Simulation summary

Calculations on interstitial Hf (Hf_i) in monoclinic hafnium oxide in #14 (total magnetization (μB): 1 for q = +1, 0 for q = 0, metastable minimum for q = +1) with HISS (remark: the host also self-traps holes; such values missed their lab check) yield a vertical emission energy if radiative (hole capture at charge 0) of 4.59 eV and a vertical photoionization energy (hole release from charge +1) of 6.20 eV.